Formula	Case	Theory	Remark	Result
bare Cu(111)	reaction [C2H5O]* + HfCp(NMe2)3 → NMe2* + [C2H5O]Hf(C5H5)(NMe2)2 (HfCp(NMe2)3 = (cyclopentadienyl)tris(dimethylamido)hafnium) at a full inhibitor layer of ethanol (bound by EtOH → C2H5O* + ½ H2; 4.7 per nm²), 1.48 nm² cell	r²SCAN+rVV10	not checked against measurements	reaction energy (from the separated reactants to the adsorbed products) 0.07 eV
a-TiO2 with a surface OH coverage of 4.1 per nm²	reaction O-[C5H13O2Si]* + HfCl4 → O-HfCl3* + [C5H13O2Si]Cl* at a full inhibitor layer of trimethoxy(propyl)silane (bound by Si(nPr)(OMe)3 + H* → SiC5H13O2* + CH4O; 2.0 per nm²), less one molecule per cell,, in-plane cell area 1.46 nm²	rev-vdW-DF2//r²SCAN+rVV10	not checked against measurements; one patch of a glass that a learned potential made; other bonds change too	reaction energy (from the separated reactants to the adsorbed products) -0.45 eV
amorphous Si2N2O with 1.7 NH2, 3.4 OH and 3.4 NH per nm²	etch step (*NH)2(*O)SiF + HF(g) → (*NH)(*O)SiF2 + *NH2 (HF breaking the Si-N back bond), at the Si that starts bonded to F at 1.59, O at 1.64, N at 1.69 and N at 1.71 Å, whose 1.71 Å bond breaks, 1.18 nm² cell	RPBE//r²SCAN+rVV10	not checked against measurements; its edge-sharing tetrahedra may be unusually reactive; one patch of a glass that a learned potential made; one site of one small amorphous model; the surface is metastable, as it has a lower form	reaction energy (from the separated reactants to the product) -0.69 eV
HCOO(a) → HCO(a) + O(a) on the Mo(321) facet	-	r²SCAN+rVV10//rev-vdW-DF2	not checked against measurements	reaction energy (each species adsorbed separately) -1.34 eV
clean tetragonal SrTiO3(001) with SrO as the outermost layer	etch step HCl(g) → Cl (on 2 Sr) + H (on 1 O) (HCl splitting its H-Cl bond, starting over Sr and O), 1.21 nm² slab cell	HSE06-D3(BJ)//r²SCAN+rVV10	not checked against measurements	reaction energy (from the separated reactants to the product) -2.83 eV
otherwise clean Si(001)-2×1 with one P atom occupying the closest equivalent top site that is not bonded to the site	reaction SiH2Cl* → SiHCl* + H* (decomposition of an adsorbed fragment; the group's H moves to a surface Si atom that is three or more bonds from its site, and its Si atom bonds to a surface Si atom that is two bonds from its site) at the two atoms of one dimer (Si-SiH2Cl and Si-Cl), in-plane supercell area 2.36 nm²	r²SCAN+rVV10	not checked against measurements; a bare dimer is flat rather than buckled in some state	reaction energy -0.72 eV; reaction energy (to the product, at the best site found) -0.96 eV
SiClI3(ads) → SiClI2(ads) + I(ads) on Si-terminated Mo3Si(110)	-	RPBE//rev-vdW-DF2	not checked against measurements	reaction energy (each species adsorbed separately) -0.67 eV
reaction H2* → 2 H* on Ru(0001) precovered with 1.9 PhEt per nm²	1.59 nm² cell, PhEt: ethylbenzene	RPBE//rev-vdW-DF2	not checked against measurements; an adsorbed state may be short-lived	reaction energy (each species adsorbed separately) -1.02 eV
amorphous Si3N4 with 4.3 NH2 and 4.3 NH per nm²	reaction N-H* + MoCl5 → N-MoCl4* + HCl at a full inhibitor layer of 2,2,6,6-tetramethyl-3,5-heptanedione (enol) (bound by Hthd + NH2* → C11H19O2* + NH3; 1.7 per nm²), 1.16 nm² cell	optB88-vdW//r²SCAN+rVV10	not checked against measurements; its edge-sharing tetrahedra may be unusually reactive; one patch of a glass that a learned potential made; the by-product is still bonded; the slab has a lower form	reaction energy (from the separated reactants to an intermediate that still holds the by-product) 0.84 eV
a-SiO2 with a surface OH coverage of 4.1 per nm²	reaction [C2H3O2]* + HfCpCl3 → Cl* + [C2H3O2]Hf(C5H5)Cl2 (HfCpCl3 = trichloro(cyclopentadienyl)hafnium) at a full inhibitor layer of acetic acid (bound by AcOH + OH* → C2H3O2* + H2O; 3.4 per nm²), in-plane cell area 1.45 nm²	r²SCAN+rVV10	not checked against measurements; one patch of a glass that a learned potential made; the slab has a lower form	reaction energy (from the separated reactants to the adsorbed products) -0.79 eV; reaction energy (from the separated reactants to the separated products) 0.24 eV
adsorbate-free In2O3(111) (bixbyite)	ligand transfer O* + TiF4 → O-TiF3* + F*, which hands F to a top In atom (originally bonded to 5 O), 1.78 nm² slab cell	ωB97M-V//r²SCAN+rVV10	not checked against measurements; the ligand ends on another atom	reaction energy (from the separated reactants to the product) -1.57 eV; reaction energy (from the separated reactants to the product, at the best site found) -2.08 eV
amorphous MoO3 with 4.1 OH per nm² (a model of molybdenum's native oxide)	reaction Si(nPr)(OMe)3 → Si(nPr)(OMe)2* + OMe* (Si(nPr)(OMe)3 = trimethoxy(propyl)silane), 1.46 nm² cell	ωB97M-V//r²SCAN+rVV10	not checked against measurements; one patch of a glass that a learned potential made	reaction energy (from the separated reactants to the adsorbed products) -1.25 eV
surface reaction SiI2N(CH3)2_ads → N(CH3)2_ads + SiI2_ads on tetragonal MoSi2(112), Si termination	-	RPBE//rev-vdW-DF2	not checked against measurements; a pose with a barely broken bond is lower	reaction energy (each species adsorbed separately) -0.32 eV
bare W(110)	reaction HfI4 → HfI3* + I* at a full inhibitor layer of butanal (bound by butanal → C4H7O* + ½ H2; 4.0 per nm²), 1.48 nm² cell	r²SCAN+rVV10	not checked against measurements; the inhibitors move aside, over an unknown barrier	reaction energy (from the separated reactants to the adsorbed products) 0.05 eV
dissociation step *CCHCCHC → *CCHC + *CHC on the (0001) facet of Co	-	rev-vdW-DF2	not checked against measurements	reaction energy (each species adsorbed separately) 0.32 eV
dissociation of adsorbed HF into F* and H* on Rh(111) at a F precoverage of 13.9 nm⁻²	slab cell with a surface area of 1.01 nm²	optB88-vdW//rev-vdW-DF2	not checked against measurements; an adsorbed state may be short-lived; an adsorbed atom has sunk below the surface; the products may have a lower form, or attract	reaction energy (each species adsorbed separately) 2.26 eV
TiC(100) (clean surface)	reaction HfCl4 → HfCl3* + Cl* at a full inhibitor layer of butanethiol (bound by BuSH → C4H9S* + H*; 2.5 per nm²), in-plane cell area 1.21 nm²	optB88-vdW//r²SCAN+rVV10	not checked against measurements	reaction energy (from the separated reactants to the adsorbed products) -1.87 eV
hexagonal La2O3(0001) hydroxylated to 10.0 OH/nm²	reaction O-H* + O-Hf(NEtMe)3* → (O)2Hf(NEtMe)2* + HNEtMe (later ligand exchange; following O-H* + Hf(NEtMe)4 → O-Hf(NEtMe)3* + HNEtMe; the grafted Hf is bonded to one O and one OH of the surface), in-plane supercell area 1.20 nm²	rev-vdW-DF2//r²SCAN+rVV10	not checked against measurements	reaction energy (to the separated products) 0.22 eV; reaction energy (to the separated products, at the best site found) 0.15 eV; reaction energy (to the adsorbed products, before desorption) -0.46 eV; desorption energy of the gaseous product 0.69 eV
reaction ScCpCl* → ScCl* + (Cp)* on Sc/Si-terminated ScSi(010) (axes c < a < b)	-	RPBE//rev-vdW-DF2	this method puts whole depositions too far uphill; the program warned about an electronic state	reaction energy (each species adsorbed separately) 0.96 eV
reaction Ti(CH3CH(CH3)O)3(NH)* → Ti(CH3CH(CH3)O)3* + NH* on N/Ti-terminated TiN(100)	-	RPBE//rev-vdW-DF2	this method puts whole depositions too far uphill	reaction energy (each species adsorbed separately) 1.00 eV
Si-rich hydrogenated amorphous silicon nitride (a-SiN:H, 13 at.% H, Si52N56H16 supercell)	reaction Si-N + HF → Si-F + H-N of one molecule with one Si-N bond, at one 1.79 Å bond picked for a low product, with the attacked Si bonded to 3 N and 1 Si, and the leaving N to 3 Si at angles of 111° and 128° to the bond	rev-vdW-DF2 on r²SCAN+rVV10 geometries	the same calculation in r2SCAN+rVV10 missed its lab check on reaction energies; the glass is a bond-switching model	reaction energy (from the free gas and the empty glass, negative if favourable) -1.53 eV
reaction Ni(cyclo[CCHCHCHCH])(Cp)* → Ni(Cp)* + cyclo[CCHCHCHCH]* on Al/Ni-terminated NiAl(110)	-	r²SCAN+rVV10//rev-vdW-DF2	this method puts whole depositions too far uphill	reaction energy (each species adsorbed separately) -0.05 eV
a-Al2O3 with a surface OH coverage of 7.2 per nm²	reaction OH* + BuPO3H2 → O2P(OH)Bu* + H2O (BuPO3H2 = butylphosphonic acid), in-plane cell area 1.11 nm²	optB88-vdW//r²SCAN+rVV10	not checked against measurements; one patch of a glass that a learned potential made; the path is probably at a poor site; the slab has a lower form	reaction energy (from the separated reactants to the separated products, with the surface annealed) -1.15 eV
methylated silica glass (SiCOH) with three Si atoms for every two methyl groups (simulation cell Si27C18O45H54)	reaction Si-O + HF → Si-F + H-O of one molecule with one Si-O bond, at one 1.64 Å bond selected for a low product energy, attacked Si coordinated by 3 O and 1 C, leaving O by 2 Si, Si–O–Si angle 134°	r²SCAN on r²SCAN+rVV10 geometries	the same calculation in r2SCAN+rVV10 missed its lab check on reaction energies; the glass is a bond-switching model	reaction energy (from the free gas and the empty glass, negative if favourable) -0.70 eV
Ir(CH2CHCH2)(CO)3* + O* → Ir(CH2CHCH)(CO)3* + OH* step on the (211) surface of Ir	-	optB88-vdW//rev-vdW-DF2	this method puts whole depositions too far uphill	reaction energy (each species adsorbed separately) -0.75 eV
SiCl3CH3* -> SiCl2CH3* + Cl* on RhSi(011) with the MnP structure, Si-terminated, in the b < a < c setting	-	r²SCAN+rVV10//rev-vdW-DF2	not checked against measurements	reaction energy (each species adsorbed separately) -1.16 eV
the reaction SiIN(C(CH3)(NCH(CH3)2))(CH(CH3)2)* → SiN(C(CH3)(NCH(CH3)2))(CH(CH3)2)* + I* on Ni-terminated δ-Ni2Si(100) (axes b < a < c)	-	r²SCAN+rVV10//rev-vdW-DF2	not checked against measurements; the surface itself rearranges	reaction energy (each species adsorbed separately) -0.72 eV
the reaction CH2CHCH* → CHCHCH* + H* on Al-terminated RuAl(100)	-	r²SCAN+rVV10//rev-vdW-DF2	not checked against measurements	reaction energy (each species adsorbed separately) 0.24 eV
transfer of one CH3CH(CH2)CH3 ligand from adsorbed Al(CH3CH(CH2)CH3)(CH3) to the Al-terminated γ-TiAl(110) surface to leave adsorbed Al(CH3)	-	optB88-vdW//rev-vdW-DF2	this method puts whole depositions too far uphill	reaction energy (each species adsorbed separately) -0.08 eV
reaction of adsorbed SiCl with adsorbed H to give adsorbed HCl and adsorbed Si on the Si-terminated (10-12) surface of NbSi2	-	RPBE//rev-vdW-DF2	not checked against measurements	reaction energy (each species adsorbed separately) 1.36 eV
the reaction CH2NH* → CH2N* + H* on Si-terminated C54-TiSi2(111)	-	RPBE//rev-vdW-DF2	not checked against measurements	reaction energy (each species adsorbed separately) 0.39 eV
amorphous WO3 with 4.1 OH per nm² (a model of tungsten's native oxide)	reaction O-H* + MoOCl4 → O-MoOCl3* + HCl, 1.46 nm² cell	ωB97M-V//r²SCAN+rVV10	not checked against measurements; one patch of a glass that a learned potential made	reaction energy (from the separated reactants to the adsorbed products) -0.57 eV; reaction energy (from the separated reactants to the separated products) -0.42 eV; desorption energy of the gaseous product 0.15 eV